otherwise hydrogen-covered silicon (110) surface, reaction F* + H* → HF(g) (recombinative desorption) at two top atoms that face each other across a trough (Si-F and Si-H), 1.25 nm² supercell by HSE06-D3(BJ)//r2SCAN+rVV10 (remark: not checked against measurements) => reaction energy ΔEr to the isolated products 3.15 eV, reaction energy to the adsorbed products, before desorption 3.17 eV, desorption energy of the gaseous product -0.02 eV
ordered Hf₀.₅Zr₀.₅O₂ (space group Pc, No. 7), (Hᵢ + W_Hf) complex, polar orthorhombic phase, Hf and Zr in alternate (001) planes, charge +1, spin 1, about C1 symmetry, nucleus: Hf with 7 O at 2.04 to 2.26 Å, 3.48 Å from the atom with the most spin by HSE (remark: hardly checked against measurements for such a metal; the isotropic part lacks core polarization) => ¹⁷⁷Hf principal hyperfine coupling constant (smallest in magnitude) 6.10 MHz, hafnium-177 hyperfine interaction tensor eigenvalue with the middle absolute value 6.40 MHz, hafnium-177 hyperfine interaction tensor eigenvalue farthest from zero 7.30 MHz
isolated Fe adatom at the A-type step (square microfacet) of Co(0001) by r2SCAN+rVV10 (remark: this method missed its lab check on barriers) => upper-terrace diffusion barrier (hopping) 0.070 eV, diffusion barrier for hopping along the lower step edge 0.145 eV, step-descent barrier by hopping, from the upper step edge 1.133 eV, additional step-edge barrier for hopping down, taken as descent saddle energy minus terrace saddle energy 1.063 eV, Ea for step descent by exchange (initial state at the upper step edge) 0.502 eV, Ehrlich-Schwoebel (ES) barrier, exchange mechanism, as descent saddle minus terrace saddle 0.432 eV
orthorhombic Al₂Ti (space group Cmmm, No. 65), Cl at a vacancy of Ti near Ti on Al's site, replacing one 4j Al atom, with the a axis shorter than b by LAK + defect scattering theory (remark: not checked against measurements) => direction-averaged residual resistivity per atomic percent in the dilute limit 88.5 μΩ cm per at.%
amorphous InGaZnO_x (In/Ga/Zn molar ratio 2/1/3), Zn atom (bonded to 4 O; 3.85 Å from the defect) at an O vacancy holding two H (charge 0; as two H on metals; the missing O was bonded to 3 In and 1 Zn; nearest metals In at 2.0 Å, Zn at 2.3 Å, In at 2.5 Å, In at 2.5 Å and Zn at 2.6 Å) by r²SCAN (remark: not checked against measurements; a learned potential made the glass; with the core hole its sign may differ) => initial-state zinc 1s core-electron binding energy minus its mean value in the film without defects -0.08 eV, Zn 1s BE shift (initial state only, same atom, defective minus pristine) 0.01 eV
the reaction Rh(CH2CHCH2)(CO)2* → Rh(CO)2* + CH2CHCH2* on Rh(111) precovered with 7.9 O per nm², 1.01 nm² cell by rev-vdW-DF2 (remark: this method missed its lab check on clean surfaces' barriers; the layer rearranges into a higher form than its reference, and a lower one may exist; the search may have missed a lower arrangement of the layer; DFT didn't follow the whole path) => energy barrier for the surface reaction from the adsorbed initial state 1.80 eV, transition-state level on the energy profile, with the gas-phase reactant as zero -0.26 eV, ETS(covered) − ETS(clean), both relative to the gas phase 2.48 eV
amorphous InGaZnO_x (In/Ga/Zn molar ratio 10/1/1), In atom (neighbours O at 2.09, 2.17, 2.19 and 2.22 Å; H at 1.74 Å; nearest metal In at 3.27 Å; 1.74 Å from the defect) at interstitial H (charge -1; as H on metal; nearest metals In at 1.7 Å, In at 2.0 Å, In at 3.1 Å, In at 3.5 Å and Ga at 3.7 Å) by r²SCAN (remark: such values missed their lab check, which had only other elements; a learned potential made the glass; usually not the lowest form at this charge) => ¹¹⁵In quadrupolar coupling constant C_Q -279 MHz, EFG tensor asymmetry 0.23
monoclinic Ga₂O₃, (V_O + Be_Ga) complex, charge -1, on the O site with 3 Ga at 1.84 to 1.94 Å and the Ga site with 6 O at 1.94 to 2.07 Å, atom: O with 1 Be at 1.61 Å and 3 Ga at 1.88 to 2.14 Å, 1.6 Å from the defect by HSE06 ΔSCF on r2SCAN geometries (remark: such values missed their lab check) => O 1s core-level shift relative to the same site in the perfect crystal -0.19 eV, O 1s binding energy minus its site-averaged value in the defect-free lattice -0.09 eV
bare AlN(10-10), etch step *NH2 + *NH → *N + NH3(g) (NH3 forming from NH2 and a neighbouring NH; once the site has reacted with 3 HBr), 0.93 nm² cell by HSE06-D3(BJ)//r2SCAN+rVV10 => theoretical electronic gap of the thin slab model at the TS geometry, counting surface states 3.61 eV, theoretical band gap Eg of the thin slab after reaction (surface states included, any gas-phase product removed) 3.25 eV, highest occupied eigenvalue of the reacted slab, referenced to the vacuum level, with no gas-phase products present -7.44 eV, lowest unoccupied energy level of the slab relative to vacuum after the reaction step and removal of any gaseous product -4.19 eV
saturated GaN(10-10) with one Ga–NH₂ bond per topmost Ga and one N–H bond per topmost N, band of the scissor of NH2 bonded to Ga and Hf (mixed with the scissor of NH2 bonded to Ga; one mode per cell) at the reacting site after the step N-H* + HfCl4 → N-HfCl3* + HCl, 1.0 nm² surface cell by GGA-PBEsol (remark: the product may have lower forms) => ω_harm 1474 cm⁻¹
single interstitial Na atom in a-W₃₆Si₁₄N₅₀, atom relaxed after insertion at the largest voids, unweighted mean over sites by r²SCAN (remark: this method missed its lab check; a learned potential made the glass; the glass settled further at some sites; single hops understate the barrier to diffusion) => minimum migration energy for one hop 2.34 eV, solution energy at the saddle point of the lowest-barrier hop, relative to bulk Na 1.19 eV
α-In₂Se₃-type monolayer of GaInS₂Se with S-Ga-Se-In-S stacking from the bottom, relaxed from a polar start, tetrahedral metal below and octahedral metal above by LDA (remark: not checked against measurements) => valence band edge referenced to the upper vacuum level -6.553 eV, vacuum-aligned CBM (top-side vacuum reference) -6.159 eV
Fe on Si's site near the interface of pseudomorphic Si0.75Ge0.25 on Si(001), distance from interface 1 into Si₀.₇₅Ge₀.₂₅ = 2.1 Å, 4 bonds to Si by HSE (remark: one site in one model) => net spin moment, q = -1 5 μB, d_min of the Fe atom (bond to Si, q = -1) 2.388 Å, IAO charge on the iron atom (q = -1) 1.03 e, largest local magnetic moment by Hirshfeld analysis, on Fe, charge state -1 3.71 μB
amorphous Si₃N₄ slab bearing 4.3 NH₂ and 4.3 NH per square nanometer of surface, etch step (*N)Si(OH)3 + H2O(g) → *NH + Si(OH)4(g) (H2O breaking the last Si-N back bond; once the site has reacted with 2 H2O), Si center with bond distances of 1.63, 1.64 and 1.64 Å to O and 1.71 Å to N before reaction, 1.71 Å bond cleaved, 1.16 nm² simulation cell by transition-state theory on RPBE//r2SCAN+rVV10 (remark: r2SCAN+rVV10 missed its lab check on barriers; its edge-sharing tetrahedra may be unusually reactive; one patch of a glass that a learned potential made; one site of one small amorphous model; the surface is metastable, as it has a lower form) => log₁₀ of the barrier-crossing rate (s⁻¹ per free site) from the gas phase at 25 °C and 1 Torr -22.1, log₁₀ of the barrier-crossing rate (s⁻¹ per free site) from the gas phase at 250 °C and 1 Torr -11.8, log₁₀ of the barrier-crossing rate (s⁻¹ per free site) from the gas phase at 600 °C and 1 Torr -6.1
amorphous InGaZnO_x (In/Ga/Zn molar ratio 1/3/2), O atom (bonded to 1 In, 1 Ga and 2 Zn; 3.07 Å from the defect) at an O vacancy holding one H (charge +1; as H on metal; the missing O was bonded to 2 In and 1 Ga; nearest metals In at 1.9 Å, In at 2.1 Å, Ga at 2.8 Å, Zn at 3.3 Å and Ga at 3.4 Å) by HSE06 on r2SCAN geometries (remark: such values missed their lab check; a learned potential made the glass; the sign means little, as η is near 1) => electric quadrupole coupling constant C_Q of the O-17 nucleus 3.18 MHz
HfI₃ on the mixed hafnium/nitrogen-terminated HfN (100) surface by rev-vdW-DF2 => ΔZPE_ads 0.02 eV, net atoms-in-molecules (AIM) charge of the adsorbate -0.55 e, ΔΦ upon adsorption (1 adsorbate per 1.03 nm²) 0.83 eV, ω_max of the adsorbate (harmonic) 163 cm⁻¹
amorphous ternary oxide containing gallium and zinc in a mole ratio of 1 to 2, H atom (of a hydroxyl; nearest O at 0.999 and 1.72 Å; its O has Ga at 1.89 Å (which has 4 O), Zn at 2.03 Å (4 O)) at interstitial H (charge +1; as a hydroxyl; nearest metals Ga at 2.4 Å, Zn at 2.4 Å, Zn at 2.5 Å, Zn at 2.9 Å and Zn at 3.0 Å) by LAK on r2SCAN geometries (remark: such values missed their lab check, which had only other elements; a learned potential made the glass; includes a lasting rearrangement of the glass) => ²H quadrupole coupling constant C_Q 0.195 MHz, EFG tensor asymmetry 0.13
amorphous In-Ga oxide (In:Ga = 1:2), Ga atom (neighbours O at 1.84, 1.99, 2.12 and 2.15 Å; H at 1.58 Å; nearest metal Ga at 2.94 Å; 1.58 Å from the defect) at an O vacancy holding one H (charge +1; as H on metal; the missing O was bonded to 3 Ga; nearest metals Ga at 1.9 Å, Ga at 2.3 Å, Ga at 2.7 Å, Ga at 2.9 Å and Ga at 2.9 Å) by r²SCAN (remark: such values missed their lab check; a learned potential made the glass) => ⁷¹Ga C_Q -39.0 MHz, EFG tensor asymmetry 0.18
interstitial-type H defect near the boundary of non-crystalline La₂O₃ on non-crystalline SiO₂, 2.8 Å from interface 1 inside amorphous La₂O₃, coordinated by 1 La + 1 O in the +1 charge state and by 4 La in the -1 state, Fermi level at the a-La₂O₃ valence-band maximum, isolated H₂ molecule as reference by HSE (remark: one site in one model; not checked against measurements) => ΔHf (q = +1) -3.16 eV
CH₃CH₂OH on Mo(110) with 1.7 preadsorbed C₆H₆ per nm², supercell area of 1.75 nm² by RPBE//rev-vdW-DF2 (remark: the same calculation in rev-vdW-DF2 missed its lab check on clean surfaces) => chemisorption or physisorption energy (negative if bound) 0.22 eV
single Cl atom inserted into amorphous Ta₅₀C₂₅N₂₅, averaged over supercells, most stable site in each by r²SCAN (remark: a most stable site has a host atom moved to another place, and a lower one may have been missed; a learned potential made the glass) => minimum Cl–host separation 2.44 Å, number of nearest neighbors of Cl 4
layered hexagonal phase of AlN containing beryllium at 12.5% and hafnium at 12.5% of the cation sites, constrained to stay flat, zero pressure, one Al₃₆Be₆Hf₆N₄₈ SQS by r2SCAN+rVV10 => effective coordination of N atoms 4.3, mean interatomic distance from N to its bonded neighbors 1.942 Å
(10-14) facet of MgCl₂, ligand transfer Cl* + Zn(C2H5)2 → C2H5* + ZnCl(C2H5), which hands C2H5 to a top Mg atom (originally bonded to 5 Cl), 1.56 nm² supercell by HSE06-D3(BJ)//r2SCAN+rVV10 (remark: not checked against measurements; the product has a lower form) => reaction energy at infinite separation of both reactants and products 1.39 eV, product desorption energy 0.97 eV
aqueous cleavage of the Al-O bond of Al(OH)2(H2O)-OSi(OH)3 (a cluster model of a silicate of Al) by two HF, 3 additional explicit water molecules, 1 M preassociated etchant, incoming ligand binds to the metal first by ωB97M-V/SMD//B3LYP-D4 (remark: this method missed its lab check; includes the metal's uptake of water; the metal may hold too few waters; forms with a further bridge, which can be much lower, were left out) => G(product complex) − G(separated reactants) at 25 °C -84.7 kJ/mol
ZrO₂ (amorphous), reaction Zr-O + CH3OH → Zr-OCH3 + H-O of one molecule with one Zr-O bond, pre-reaction complex at one 2.02 Å bond chosen for its low TS energy, attacked Zr coordinated by 6 O, leaving O by 3 Zr at 130° and 132° to that bond by r2SCAN+rVV10 (remark: a learned potential made the glass; other bonds change too) => distance between the attacked Zr and the leaving O 2.06 Å, Zr···O separation of the attacked centre and the guest molecule's O 2.38 Å, O(molecule)–H(transferred) distance 1.02 Å, O···H distance (leaving atom to transferred atom) 3.19 Å
amorphous SiO₂ with surface densities of 2.1 OSi(CH3)3 and 2.1 OH per nm², C atom (in C4H8O; bonded to 2 H and 2 C; one of 2 alike) of reacted butanal (turned into C5H11O (with CH3 from the slab, on Si)), adsorbed at an areal density of 0.69/nm² by HSE06 ΔSCF on r2SCAN+rVV10 geometries (remark: its lab check passed, but had no case like this; one small patch, and a learned potential made the glass; the surface is metastable, as it has a lower form; other products may be lower) => binding energy Eb of the carbon 1s level with respect to the vacuum level of the surface without adsorbates (calibrated to one measured line) 289.34 eV
cubic Cu (space group Fm-3m, No. 225), Sb solute atom at the (111) surface, stepped (332) slab, no reconstruction, step type: B (close-packed, triangular microfacet), terrace width: 11.7 Å, coverage: 1 Sb per 7.6 Å of step, adatom site: terrace hcp by GGA-PBEsol => height relative to the unrelaxed terrace 1.95 Å, shortest antimony-copper distance 2.50 Å
interstitial H in amorphous In-Sn-Zn oxide (In:Sn:Zn = 4:1:1), 150-atom sample no. 6 by r²SCAN (remark: a learned potential made the glass; not checked against measurements; the RPA puts such levels lower in energy) => level depth EC − ε(+1/-1) with each charge at its own most stable site (charge -1 limited to the hydride form) -1.61 eV
gaseous Y(vinyl)Cl2, name: dichloro(vinyl)yttrium by binary-encounter-Bethe (BEB) theory on G0W0 levels//ωB97X-D3(BJ) (remark: not checked against measurements) => maximum of the total ionization cross section σ_ion(E) for electron collisions 16.6 Å², electron energy at the peak of the ionisation cross section 68 eV
amorphous InGaZnO4 with 6.9 OH per nm², O atom (in C4H11O3Si; bonded to C and Si; accepting an H bond from O) of the adsorbed product of the step O-Si(OEt)3* + H2O → O-Si(OH)(OEt)2* + EtOH (earlier: Si(OEt)4 binds at O-H and loses OEt as EtOH), coverage 0.86 per nm² by PBEsol ΔSCF on r2SCAN+rVV10 geometries (remark: its lab check passed, but had no case like this; one small patch, and a learned potential made the glass; the surface is metastable, as it has a lower form; the product may have lower forms) => binding energy Eb of the oxygen 1s level with respect to the vacuum level of the surface without adsorbates (calibrated to one measured line) 536.82 eV, O 1s binding energy shift relative to the substrate peak 2.17 eV
reaction NiCp(NO)(g) + 2 SiH3CH3(g) → NiSi2(s) + 1/3 CpH(g) + 2/3 C2H2(g) + HCN(g) + CO(g) + 10/3 H2(g) + 2 CH3(g) by CCSD(T) with measured sublimation enthalpies and rev-vdW-DF2's formation energy of the solid => ΔHr at 298 K 3.27 eV
pristine tantalum (110) substrate, surface Ta atom (bonded to H and 10 Ta; 0.1 Å below the adsorbate-free surface's top heavy atom) beside reacted AlMe3 (split into C2H5Al (on Ta), H (on Ta) and CH3 (on Ta)), adsorbed at an areal density of 0.81/nm² by r2SCAN ΔSCF on r2SCAN+rVV10 geometries (remark: its lab check passed, but had no case like this; other products may be lower) => Ta 4f7/2 binding energy (referenced to the Fermi level, calibrated to one measured line) 21.88 eV, Ta 4f7/2 binding energy shift relative to the substrate peak 0.31 eV, initial-state Ta 4f7/2 chemical shift referenced to the substrate signal 0.38 eV, core-hole screening contribution to the Ta 4f7/2 BE shift relative to the substrate signal -0.07 eV